Simulation summary

| crystal | symmetry | functional | Nb quadrupolar coupling magnitude [MHz] | highest Nb NQR frequency [MHz] |
|---|---|---|---|---|
| trigonal Sr3MnNb2O9 | P-3m1 | r2SCAN+U | 10.3 | 1.72 |